Computed values

With rev-vdW-DF2, we obtain for AlCl3 adsorbate on Al/Sc-terminated Al3Sc(111) with a preadsorbed Me-amd density of 2.5 nm⁻² (2.03 nm² cell, Me-amd: N,N'-dimethylacetamidinate) (remark: the layer rearranges into a higher form than its reference, and a lower one may exist) a net charge of the adsorbed species by Bader analysis of -0.97 e, a work function shift upon adsorption of 0.81 eV and a highest harmonic wavenumber of the adsorbate of 447 cm-1. With transition-state theory on HSE06-D3(BJ)//r²SCAN+rVV10 with a CCSD(T) cluster correction, we obtain for the reaction O-H* + Si2Cl6 → O-Si(SiCl3)Cl2* + HCl (first ligand exchange; SiCl3 = trichlorosilyl) on Si(100)-(2×1), with one OH and one H on each dimer, and every OH on the same side of the row (1.18 nm² cell) (remark: r2SCAN+rVV10 missed its lab check on barriers; a higher saddle may lie on the way; a lower path may exist) a log10(r/s⁻¹) per free site from the gas at 1 Torr and 100 °C of 0.3, a log10(r/s⁻¹) per free site from the gas at 1 Torr and 200 °C of 0.0, a log10(r/s⁻¹) per free site from the gas at 1 Torr and 300 °C of -0.1, a log10(r/s⁻¹) per free site from the gas at 1 Torr and 400 °C of -0.2, a log10 of the first-order rate constant in s⁻¹ for barrier crossing from the adsorbed state at 100 °C of 4.7 and a log10 of the first-order rate constant in s⁻¹ for barrier crossing from the adsorbed state at 200 °C of 6.2. Calculations on the aqueous conversion of [Co(C2O4)2(H2O)2]⁻ (octahedral, singlet, ligand bound by 4 carboxyl O) to [Co(C2O4)2(H2O)2]⁻ (octahedral, quintet, ligand bound by 4 carboxyl O) (ligand, in any protonation state: oxalate) with ωB97M-V/SMD//B3LYP-D4 with no outer waters (remark: not checked against measurements) yield a ΔG⦵ at 25 °C of 61.8 kJ/mol. Calculations on a free-standing (01-11) La<sub>2</sub>O<sub>3</sub> slab (hexagonal, P-3m1) comprising 6 cation layers (indexed on a 3.9 × 3.9 × 6.1 Å cell, 2×1 cell, with 3 NH3 taken up on each face per 55 Å² cell) with r²SCAN+rVV10 (remark: not checked against measurements; some molecules are loosely bound and turn easily; sensitive to the arrangement of H; the k-mesh can miss a band edge) yield a two-surface average ionization energy (IE) of 4.23 eV, a χ (mean of both faces) of 0.71 eV and a theoretical bandgap (counting any surface states) of 3.52 eV. Calculations on a surface O atom (bonded to 3 Al; accepting an H bond from N; 2.4 Å below the adsorbate-free surface's top heavy atom) beside reacted NH3 (turned into NH4 (with H from the slab, with no bond to the surface)) on hydroxyl-covered α-Al<sub>2</sub>O<sub>3</sub>(0001) bearing 5.1 bridging and 5.1 terminal OH per nm² (coverage 0.73 per nm²) with PBEsol ΔSCF on r²SCAN+rVV10 geometries (remark: other products may be lower) yield an O 1s core ionization energy (relative to the vacuum level of the surface with no adsorbate, calibrated using one experimental peak) of 536.08 eV and a ΔBE(O 1s) vs. the substrate peak of -0.43 eV. Calculations on an isolated ZnO(10-10) slab of 6 cation planes built from the P6_3mc wurtzite phase (2×1 cell, bare, doped with 1 In for Zn and 1 N for O per 34 Å² cell, dopants in the middle layers) with PBEsol on r²SCAN+rVV10 geometries (remark: not checked against measurements) yield a solution energy (taking up bixbyite In2O3 and NH3 and giving off wurtzite ZnO and H2O) of 1.807 eV per In and a magnitude of the doping-induced change in the vacuum-level step of 0.01 eV. Calculations on the complex formed by C at the N position and a Si-on-N antisite in β-Si<sub>3</sub>N<sub>4</sub> (charge +1, spin 1/2, on the N site with 3 Si at a mean 1.73 Å and the N site with 3 Si at a mean 1.73 Å, about C1 symmetry, nucleus: Si with 3 N at 1.73 to 1.76 Å and 1 C at 1.86 Å, 2.88 Å from the atom with the most spin) with r²SCAN on HSE06 geometries (remark: this charge is never the stable one) yield an integrated spin magnetization in the atom's Voronoi volume of 0.009 electrons. With DD-PBE0 on HSE06 geometries, we obtain for the complex formed by Nb at the Hf position and an O vacancy in monoclinic HfO<sub>2</sub> (charge -1, spin 1, on the O site with 4 Hf at a mean 2.20 Å, about C1 symmetry, nucleus: Hf with 6 O at 2.00 to 2.27 Å, 3.28 Å from the atom with the most spin) (remark: hardly checked against measurements for such a metal; the isotropic part lacks core polarization) an isotropic hyperfine coupling constant of ¹⁷⁷Hf of -11.1 MHz and a ¹⁷⁷Hf anisotropic hyperfine parameter b (A∥ = a + 2b) of -0.93 MHz. With DFT-PBEsol, we obtain for interstitial Fe (Fe<sub>i</sub>) diffusion in alpha-quartz GeO<sub>2</sub> [P3<sub>1</sub>21, trigonal] (path: the lowest for long-range travel along one line, charge +2) (remark: a rival form or path lies close; not checked against measurements) a migration volume ΔV<sub>m</sub> = ∂E<sub>m</sub>/∂P of 6.0 Å3. With HISS, we obtain for an O monovacancy near the interface of ZnO(11-20) capped with amorphous Al<sub>2</sub>O<sub>3</sub> (2.1 Å into the amorphous Al2O3 from interface 1, at a site bonded to 3 Al) (remark: one site in one model; one charge is only metastable; not converged with the cell's size; a charge may be bound only by the small cell; a lower structure may be missing; the same calculation in HSE06 missed its lab check) a +2/+1 CTL relative to the ZnO VBM of 5.07 eV. With DD-PBE0 on HSE06 geometries, we obtain for Ca on Ga's site next to Ti on Ga's site in β-Ga2O3 [C2/m] (charge +1, spin 1/2, on the Ga site with 6 O at a mean 2.00 Å and the Ga site with 6 O at a mean 2.00 Å, about C1 symmetry, nucleus: Ca with 6 O at 2.14 to 2.30 Å, part of the defect, 2.3 Å from the atom with the most spin) (remark: the isotropic part lacks core polarization) an isotropic ⁴³Ca hyperfine coupling a of 2.26 MHz and an anisotropic ⁴³Ca hyperfine constant b (A∥ = a + 2b) of -0.45 MHz. Calculations on the band of the O-H stretch of hydrogen-bonded OH bonded to Si (2 modes per cell) at the reacting site after the step O-H* + MoO2Cl2 → O-MoO2Cl* + HCl on Si<sub>0.5</sub>Ge<sub>0.5</sub>(100) with every dimer's Si capped by OH and its Ge by H, the OH groups on alternate sides of the row (1.2 nm² cell) with r²SCAN+rVV10 (remark: one random arrangement of the alloy; the product may have lower forms) yield a ν̃_harm of the band's lowest-wavenumber component of 3671 cm-1 and a highest harmonic normal-mode frequency within the band of 3698 cm-1.